DFT results

Calculations on an Zn atom occupying an Zr site in amorphous Zr41Si11N48 (mean of the per-site values) with PBEsol on r2SCAN geometries (remark: not checked against measurements; a learned potential made the glass; some hops don't start from their lowest state; some hops differ from the host atom's; only 2 sites gave a value; sites were chosen for an easy hop of the host's atom) yield a solute–vacancy binding energy for an adjacent Zr vacancy (positive = attraction) of -0.61 eV.
Calculations on an Mg atom occupying an Zr site in amorphous Zr41Si11N48 (mean of the per-site values) with r2SCAN (remark: not checked against measurements; a learned potential made the glass; some hops differ from the host atom's; sites were chosen for an easy hop of the host's atom) yield a solute–vacancy binding energy for an adjacent Zr vacancy (positive = attraction) of -0.47 eV and a vacancy-hop activation energy relative to Zr self-diffusion (migration barrier difference minus binding energy) of -0.98 eV.
Calculations on an Y atom occupying an Zr site in amorphous Zr41Si11N48 (mean of the per-site values) with PBEsol on r2SCAN geometries (remark: not checked against measurements; a learned potential made the glass; some hops don't start from their lowest state; some hops differ from the host atom's; sites were chosen for an easy hop of the host's atom) yield a solute–vacancy binding energy for an adjacent Zr vacancy (positive = attraction) of 0.08 eV and a vacancy-hop activation energy relative to Zr self-diffusion (migration barrier difference minus binding energy) of -0.66 eV.
Calculations on an La atom occupying an Zr site in amorphous Zr41Si11N48 (mean of the per-site values) with r2SCAN (remark: not checked against measurements; a learned potential made the glass; some hops differ from the host atom's; sites were chosen for an easy hop of the host's atom) yield a solute–vacancy binding energy for an adjacent Zr vacancy (positive = attraction) of 0.17 eV and a vacancy-hop activation energy relative to Zr self-diffusion (migration barrier difference minus binding energy) of -1.40 eV.